| formula | case | functional | remark | net charge on Si from ground-state IAO population analysis [e] |
|---|---|---|---|---|
| Si(110)/SiO₂/HfO₂ stack | Si atom (bonded to 3 O at 1.63 to 1.71 Å; 1.5 Å from the defect's centre; 1.1 Å into the amorphous SiO2 from the SiO2/HfO2 interface nearest the channel's upper face) at an O vacancy (charge 0; 0.6 Å into the amorphous SiO2 from the SiO2/HfO2 interface nearest the channel's upper face) in a stack | DFT-HSE06 | one small model of the interface | 1.03 |
| nitrided 4H-SiC/SiO₂ stack with (0001) and (000-1) interfaces | Si atom (bonded to 1 H at 1.46 Å, 2 O at 1.62 to 1.65 Å and 1 N at 1.72 Å; bonded to the added H; 1.8 Å into the amorphous SiO2 from the interface at the Si face (0001) of 4H-SiC) at an O vacancy with added H (charge 0; spin moment 1 μB; 1.6 Å into the amorphous SiO2 from the interface at the Si face (0001) of 4H-SiC) in a stack | DFT-HSE06 | one small model of the interface; a lower structure may be missing | 1.46 |
| model 2 of the amorphous SiO₂/amorphous InGaZnO₄ heterostructure | Si atom (bonded to 3 O at 1.61 to 1.62 Å and 1 N at 1.69 Å; bonded to the added N; 5.2 Å into the amorphous SiO2 from the other interface) at an O vacancy with added NH (charge 0; 6.3 Å into the amorphous SiO2 from the interface) in a stack | DFT-HSE06 | one small model of the interface | 1.78 |
| Si(001)/SiO₂/ZrO₂ stack | Si atom (bonded to 1 O at 1.65 Å and 3 Si at 2.38 to 2.49 Å; 1.3 Å from the defect's centre; 0.4 Å into the Si from the Si/SiO2 interface at the channel's upper face) at an O vacancy (charge 0; 0.1 Å into the amorphous SiO2 from the Si/SiO2 interface at the channel's upper face) in a stack | DFT-HSE06 | one small model of the interface | 0.56 |
| coherently strained Si on Si₀.₇₅Ge₀.₂₅(001) | Si atom (bonded to 3 Si at 2.36 Å and 1 Ge at 2.40 Å; 4.1 Å from the defect's centre; 7.6 Å into the Si0.75Ge0.25 from the interface) at interstitial H (charge +1; 8.2 Å into the Si0.75Ge0.25 from the interface) in a stack | DFT-HSE06 | one small model of the interface | 0.02 |
| HfO2 on Si(001) | Si atom (bonded to 1 O at 1.62 Å and 2 Si at 2.30 to 2.31 Å; 0.0 Å from the defect's centre; 0.9 Å into the Si from the interface) at a Si dangling bond (backed by two Si and one O) (charge +1; 0.9 Å into the Si from the interface) in a stack | DFT-HSE06 | one small model of the interface | 0.83 |
| fully strained Si₀.₅Ge₀.₅ on Si(001) | Si atom (bonded to 2 Si at 2.35 to 2.59 Å and 2 Ge at 2.38 to 2.49 Å; 2.1 Å from the defect's centre; 3.5 Å into the Si0.5Ge0.5 from the interface) at a Ge vacancy (charge -2; 2.1 Å into the Si0.5Ge0.5 from the interface) in a stack | DFT-HSE06 | one small model of the interface | 0.00 |
| SiO2 on Si0.75Ge0.25(001) strained to Si | Si atom (bonded to 3 O at 1.63 to 1.66 Å and 1 Si at 2.56 Å; 1.4 Å from the defect's centre; 3.2 Å into the amorphous SiO2 from the interface) at an O vacancy (charge 0; 2.2 Å into the amorphous SiO2 from the interface) in a stack | DFT-HSE06 | one small model of the interface; the alloy is an ordered stand-in | 1.40 |
| SiO2 on Si(001) (model 3) | Si atom (bonded to 1 H at 1.49 Å and 3 Si at 2.32 to 2.33 Å; bonded to the added H; 2.0 Å into the Si from the interface) at a Si vacancy with added H (charge -1; 3.0 Å into the Si from the interface) in a stack | DFT-HSE06 | one small model of the interface; atoms move off their sites | -0.02 |
| HfO₂/SiO₂ on (001) Si₀.₇₅Ge₀.₂₅ coherently strained to silicon | Si atom (bonded to 1 H at 1.48 Å, 2 Si at 2.34 to 2.36 Å and 1 Ge at 2.39 Å; bonded to the added H; 1.5 Å into the Si0.75Ge0.25 from the Si0.75Ge0.25/SiO2 interface at the channel's upper face) at a Si vacancy with added 3 H (charge 0; spin moment 1 μB; 2.9 Å into the Si0.75Ge0.25 from the Si0.75Ge0.25/SiO2 interface at the channel's upper face) in a stack | DFT-HSE06 | one small model of the interface; the alloy is an ordered stand-in | -0.06 |
| orthorhombic Hf0.5Zr0.5O2(100) on amorphous SiO2 | Si atom (bonded to 4 O at 1.58 to 1.69 Å; 2.7 Å from the defect's centre; 1.0 Å into the amorphous SiO2 from the interface) at an O vacancy with added H (charge +1; 0.4 Å into the orthorhombic Hf0.5Zr0.5O2 from the interface) in a stack | DFT-HSE06 | one small model of the interface; the alloy is an ordered stand-in; includes a wider rearrangement of the stack | 1.77 |
| Si₃N₄ capped with SiO₂ | Si atom (bonded to 3 N at 1.60 to 1.68 Å; 2.1 Å from the defect's centre; 6.6 Å into the amorphous Si3N4 from the interface) at an N vacancy (charge 0; spin moment 1 μB; 6.2 Å into the amorphous Si3N4 from the interface) in a stack | DFT-HSE06 | one small model of the interface | 1.42 |